Calculations on NiAsO4 (P21/c, No. 14) with r2SCAN+U yield a magnetic moment of 0.17 μB/atom.
Calculations on Ca4Ti3VN8 (P4mm, No. 99) with r²SCAN yield a magnetic moment of 0.00 μB/atom.